Simulation summary

At the PBE level, ordered Hf₀.₅Zr₀.₅Si₀.₅Ge₀.₅ (Pmma) (cell parameters taken from HfTiSiGe) shows a mean distance to the closest neighbouring atom of 2.698 angstrom and an average nearest-neighbor distance at the 12-coordinate Zr site of 2.909 angstrom.

According to r2SCAN, the strontium titanium niobium oxide Sr₂TiNbO₆ (P4/mmm) (cell parameters taken from Sr₂ZrNbO₆) has a mean distance to the closest neighbouring atom of 2.197 angstrom and an average nearest-neighbor distance at the 6-coordinate Ti site of 2.049 angstrom.

At the r2SCAN level, trivanadium tetrasulfide (P6₃/m) (uniaxial strain ∥ [112̄0]: +1.6%, transverse dimensions constant) shows a mean distance to the closest neighbouring atom of 2.335 angstrom, a shortest S nearest-neighbour distance of 2.315 angstrom and a maximum first-shell S–neighbour separation r_max of 2.573 angstrom.

At the PBE level, europium(II) carbonate (R3m) (cell parameters taken from BaCO₃) shows a mean distance to the closest neighbouring atom of 1.558 angstrom and an average nearest-neighbor distance at the 9-coordinate Eu site of 2.867 angstrom.

At the PBEsol level, the In-Sn compound In₃Sn₂ (Fmmm) (+2.4% (001) biaxial strain, out-of-plane dimension fixed) shows a mean distance to the closest neighbouring atom of 3.319 angstrom, a shortest Sn nearest-neighbour distance of 3.319 angstrom and a maximum first-shell Sn–neighbour separation r_max of 3.491 angstrom.

According to PBEsol, a sheet of WCrO6 (on the lattice of WMoO6) (remark: doubtful) has a mean distance to the closest neighbouring atom of 1.769 angstrom, a vertical height h between the lowest and highest atoms of 6.055 angstrom and a mean first-shell distance ⟨R⟩ for the Cr site of 1.556 angstrom.

At the PBE level, the tantalum vanadium oxide TaVO₅ (P2₁/m) (+2% (100) biaxial strain, out-of-plane dimension fixed) shows a mean distance to the closest neighbouring atom of 1.820 angstrom, a shortest V nearest-neighbour distance of 1.605 angstrom and a maximum first-shell V–neighbour separation r_max of 2.038 angstrom.

According to PBE, a two-dimensional crystal of ordered Sb₂Se₁.₅Te₁.₅ (isotropic in-plane strain of +3%) has a mean distance to the closest neighbouring atom of 2.926 angstrom, a vertical height h between the lowest and highest atoms of 7.368 angstrom, a shortest Te nearest-neighbour distance of 3.025 angstrom and a maximum first-shell Te–neighbour separation r_max of 3.163 angstrom.

At the PBE level, rubidium tetrachloropalladate (P4/mmm) (cell parameters taken from Cs₂PdCl₄) shows a mean distance to the closest neighbouring atom of 2.697 angstrom and an average nearest-neighbor distance at the 8-coordinate Rb site of 3.603 angstrom.

At the PBEsol level, Cr2VWMn4 (R-3m) (+2.25% biaxial strain in the (0001) plane, other dimensions held) shows a mean distance to the closest neighbouring atom of 2.419 angstrom, a shortest V nearest-neighbour distance of 2.437 angstrom and a maximum first-shell V–neighbour separation r_max of 2.500 angstrom.

At the PBE level, the barium manganese sulfide Ba₂MnS₃ (P6̄) (cell parameters taken from Ba₂CuS₃) shows a mean distance to the closest neighbouring atom of 2.537 angstrom and an average nearest-neighbor distance at the 3-coordinate Mn site of 2.280 angstrom.

At the r2SCAN level, the zinc indium aluminum oxide ZnInAlO₄ (Imma) (+1.12% [100]/[001] shear strain) shows a mean distance to the closest neighbouring atom of 1.969 angstrom, a shortest In nearest-neighbour distance of 2.126 angstrom and a maximum first-shell In–neighbour separation r_max of 2.163 angstrom.